At the r2SCAN level, MnSn4 [I4/mmm, #139] shows an incompressibility of 55 GPa.

According to r2SCAN, the GaTiZn2 (111) surface [P4/mmm, #123] has a work function Φ of 4.36 eV.

According to r2SCAN, CoGeTi [P-62m, #189] has a formation energy of -0.58 eV per atom.

At the r2SCAN level, BiLaY [I4/mmm, #139] shows a magnetic moment of 0.59 μB/atom.

According to RPA, on RPBE's structures, the Ag2K (0001) surface [P63/mmc, #194] (remark: relaxed again to a volume 13% larger than its try's) has an E_ads^RPA(OH) of -0.29 eV.

According to r2SCAN with independent particles and HSE06's gap, chalcopyrite silver gallium selenide [I-42d, #122] (gap: HSE06, wavelength: 589, thickness: 500) has a polarization-dependent absorption edge shift of 0.26 eV, an α(589 nm) of 5.20 per μm, a theoretical maximum solar cell efficiency for a film 500 nm thick of 28.6 % and a high-frequency dielectric constant ε_∞ in the independent-particle approximation of 7.18. When it is measured, the electronic permittivity is 6.8 (chalcopyrite).

According to r2SCAN, double perovskite InO6OsSr2 has an OH adsorption free energy of -0.35 eV, an oxygen evolution overpotential η of 1.95 V, a reaction free energy of the OH* → O* step of 0.13 eV and an absolute difference between 1.6 eV and the free energy change of the OH-to-O step of 1.47 eV.

According to r2SCANh, HfO40Sn15Zn8 [Cm, #8] has a magnetic moment of 0.00 μB/atom.